Computed values

1. 2H-aluminum nitride, titanium-on-aluminum substitution adjacent to an oxygen-on-nitrogen substitution, charge +1, spin 1/2, about Cs symmetry, nucleus: N with 3 Al at 1.88 to 1.89 Å and 1 Ti at 2.07 Å, 2.07 Å from the atom with the most spin: PBEsol on HSE06 geometries isotropic ¹⁴N hyperfine coupling a -3.42 MHz, axial ¹⁴N hyperfine coupling b (A∥ = a + 2b) 1.59 MHz, quadrupole coupling eQVzz/h of ¹⁴N 0.25 MHz, net spin on the atom (in its Voronoi cell) 0.037 electrons
2. h-BN (space group P63/mmc), Mg on B's site next to Mg on B's site, at the measured lattice, charge -1, spin 1/2, about C1 symmetry, nucleus: N with 3 B at 1.41 to 1.48 Å, 2.42 Å from the atom with the most spin: DD-PBE0 on HSE06 geometries (remark: this charge is never the stable one) isotropic ¹⁴N hyperfine coupling a 6.51 MHz, axial ¹⁴N hyperfine coupling b (A∥ = a + 2b) 1.63 MHz, quadrupole coupling eQVzz/h of ¹⁴N 0.55 MHz, net spin on the atom (in its Voronoi cell) 0.022 electrons
3. hexagonal gallium nitride, silicon-on-gallium substitution adjacent to a calcium-on-gallium substitution, charge +1, spin 1/2, about C1 symmetry, nucleus: N with 4 Ga at 1.93 to 1.96 Å, 2.89 Å from the atom with the most spin: PBEsol on HSE06 geometries isotropic ¹⁴N hyperfine coupling a 2.13 MHz, axial ¹⁴N hyperfine coupling b (A∥ = a + 2b) 3.32 MHz, quadrupole coupling eQVzz/h of ¹⁴N 0.32 MHz, net spin on the atom (in its Voronoi cell) 0.063 electrons